First-principles data

Calculations on ordered Sn0.375Ge0.625 (space group Cm, #8) with vdW-DF3-opt2 yield a N(E) within ~0.4 eV of EF of 0.102 states/eV per atom.
With N12, we obtain for Ni6 Pd1 (space group I4/mmm, #139) a N(E) within ~0.4 eV of EF of 1.552 states/eV per atom, a degree of spin polarisation around EF of -58.91 % and a largest single-site spin moment (m_max) of 0.609 μB.
With OFR2, we obtain for Au3 Ga6 Sr2 (space group P31m, #157) a N(E) within ~0.4 eV of EF of 0.409 states/eV per atom.
With GAM, we obtain for B2 Nb3 (space group P4/mbm, #127) a N(E) within ~0.4 eV of EF of 0.317 states/eV per atom.
Calculations on Sr3Ag9In2 (space group C2/m) with HSE06 yield a N(E) within ~0.4 eV of EF of 0.369 states/eV per atom.
Calculations on Al3 Cu1 Ge2 Y3 (space group P31m, #157) with LDA yield a N(E) within ~0.4 eV of EF of 0.413 states/eV per atom.
Calculations on Ga substituting for Si (next to 3 C and 1 Si) in Ge2SiC (space group R3m) (12.5% Ga) with rev-vdW-DF2 yield a N(E) within ~0.4 eV of EF of 0.119 states/eV per atom.
Calculations on a substitutional Ag impurity at the Pd site (12-fold site) in La3 Pd5 Si1 (space group C2/m, #12) (1 out of 20) with WC yield a N(E) within ~0.4 eV of EF of 0.524 states/eV per atom.
Calculations on a neutral vacant Ti site in Hf5 N6 Ti1 (space group P-6m2, #187) (48-atom supercell) with r2SCAN yield a N(E) within ~0.4 eV of EF of 0.251 states/eV per atom.
With PBEsol, we obtain for ZrNi3Ge2Si2 (space group Pm) a N(E) within ~0.4 eV of EF of 0.433 states/eV per atom.
Calculations on a neutral vacant Pt site (site 1 of 5) in Pd7 Pt5 (space group Cm, #8) (36-atom supercell) with HSEsol yield a N(E) within ~0.4 eV of EF of 1.159 states/eV per atom.
With r2SCAN, we obtain for a substitutional Zr impurity at the Ca site in Ag1 Ca2 N1 Rh1 (space group P4/mmm, #123) (1 out of 12) a N(E) within ~0.4 eV of EF of 0.381 states/eV per atom.
With TM, we obtain for Mg14 Sn1 Y1 (space group Amm2, #38) a N(E) within ~0.4 eV of EF of 0.454 states/eV per atom.
With SCAN, we obtain for a substitutional Ga impurity at the B site in B2 Ta3 (space group P4/mbm, #127) (12.5% Ga-doped) (remark: doubtful: the average over energy may be far from the value at the Fermi level itself, and can even change the other way) a N(E) within ~0.4 eV of EF of 0.281 states/eV per atom.
Calculations on Ca3Ir2Si4 (space group C2/m) with HSE06 yield a N(E) within ~0.4 eV of EF of 0.328 states/eV per atom.
With HSE06, we obtain for a neutral vacant Ti site (site 3 of 4) in N6 Nb1 Ti4 Zr1 (space group P3m1, #156) (48-atom supercell) (remark: doubtful: the cells may differ in a second way, such as a distortion that only some of them made, so their differences needn't come from the stated change) a N(E) within ~0.4 eV of EF of 0.290 states/eV per atom.
Calculations on a substitutional Pt impurity at the Si site in Ni1 Si2 (space group Fm-3m, #225) (1 out of 32) with optB88-vdW (remark: doubtful) yield a N(E) within ~0.4 eV of EF of 0.268 states/eV per atom.
Calculations on a neutral Mg-on-Zn antisite in MgRh2Zn (space group P4/mmm) (32-atom cell) with r2SCAN yield a N(E) within ~0.4 eV of EF of 0.705 states/eV per atom.
With r2SCAN, we obtain for a neutral vacant O site in Ir1 Mg1 O6 Sr1 (space group P312, #149) (27-atom supercell) a N(E) within ~0.4 eV of EF of 0.630 states/eV per atom.
With r2SCAN, we obtain for Al1 Mn2 Zn1 (space group P4/mmm, #123) a N(E) within ~0.4 eV of EF of 0.549 states/eV per atom, a degree of spin polarisation around EF of -41.26 %, a VRH shear modulus G of 66.32 GPa, a Young's modulus E in the Hill approximation of 161.8 GPa, a second-order elastic constant C11 of 175.2 GPa and a second-order elastic constant C12 of 55.45 GPa.
With GAM, we obtain for LaNi2GeN (space group C2/c) a N(E) within ~0.4 eV of EF of 0.672 states/eV per atom.
Calculations on Sr5BiAs2 (space group I4/mcm) with r2SCAN+SOC yield a N(E) within ~0.4 eV of EF of 0.291 states/eV per atom.
Calculations on Cd substituting for In (site 4 of 5) in Ag9In5 (space group P3m1) (20% Cd) with SOGGA yield a N(E) within ~0.4 eV of EF of 0.323 states/eV per atom.
Calculations on a substitutional Pt impurity at the Ni site (site 1 of 3) in Cu1 Ni3 (space group Pmm2, #25) (1 out of 24) with r2SCAN yield a N(E) within ~0.4 eV of EF of 1.072 states/eV per atom, a degree of spin polarisation around EF of -69.16 %, a total magnetic moment per cell of 14.91 μB and a largest single-site spin moment (m_max) of 0.739 μB.